First-principles data

Experiment gives NbN (phase not stated) a formation enthalpy of -59 kcal/mol (298 K).
Q: What does r²SCAN give for NbN [P6_3mc] (remark: doubtful: it includes the strain energy of another functional's geometry)?
A: The E_f is -0.95 eV atom⁻¹.

Task: estimate the MACE-MPA-0+D3(BJ) (machine-learned potential) result for KLaSn2O6 [Fm-3m].
Answer: E_f -2.29 eV atom⁻¹

Q: What does GGA-PBE give for Ga2TeS [P4/mmm]?
A: The E_f is -0.04 eV atom⁻¹.

Q: What does r2SCAN+rVV10 give for InGe [F-43m]?
A: The E_f is 0.28 eV atom⁻¹.

Q: What does RPBE give for FePO3 [R3m] (remark: doubtful: it includes the strain energy of another functional's geometry)?
A: The E_f is -1.17 eV atom⁻¹.

Q: What does GGA-PBEsol give for Co4B3 [C2/c] (remark: doubtful: it includes the strain energy of another functional's geometry)?
A: The E_f is -0.32 eV atom⁻¹.

Q: What does PET-OMat-S (machine-learned potential) give for Ru2Co [C2/c]?
A: The E_f is 0.08 eV atom⁻¹.

Task: estimate the PBE+U result for YErFe2O6 [Pmc2_1].
Answer: E_f -2.90 eV atom⁻¹

Task: estimate the TPSS result for K3TaV2O9 [P4/mmm] (remark: doubtful: it includes the strain energy of another functional's geometry).
Answer: E_f -2.26 eV atom⁻¹

Task: estimate the GGA-PBE result for BeCd3Hg3S7 [R3m].
Answer: E_f -0.47 eV atom⁻¹

Task: estimate the PET-MAD-S 1.6 (machine-learned potential) result for TiTa2Nb3N6 [P3m1].
Answer: E_f -1.45 eV atom⁻¹

Task: estimate the PBE+D3(BJ) result for Tl2SbBi [P4/mmm].
Answer: E_f 0.01 eV atom⁻¹